Calculated properties

GeSe [#166] by HSE06 + SOC => intrinsic σ/τ along the a axis at 300 K 0.12 ×10¹⁸ per Ω m s, intrinsic σ/τ along the a axis at 600 K 1.8 ×10¹⁸ per Ω m s, intrinsic σ/τ along the a axis at 900 K 5.5 ×10¹⁸ per Ω m s, intrinsic σ/τ along c at 300 K 0.11 ×10¹⁸ per Ω m s, intrinsic σ/τ along c at 600 K 1.3 ×10¹⁸ per Ω m s, intrinsic σ/τ along c at 900 K 3.5 ×10¹⁸ per Ω m s
Li₂RhF₆ [#136] by PBEsol+U (remark: has imaginary modes) => high-frequency dielectric constant 2.86, refractive index 1.69, Δn 0.035, reflectance in the transparent region below the gap 0.066, electronic polarisability 8.91 Å³ per formula unit, highest polar LO phonon frequency 649 cm^-1
SrMg₂O₃ [#71], calculated at 300 K by r2SCAN => intragrain lattice thermal conductivity along a for a grain size of 100 nm 8.4 W/(m K), κ_L along b in a single 100 nm grain 8.6 W/(m K), c-axis κ_ph within one 100 nm crystallite 5.1 W/(m K)
RbHf2(PO4)3 [R-3c] by r2SCAN => highest polar LO phonon frequency 1223 cm^-1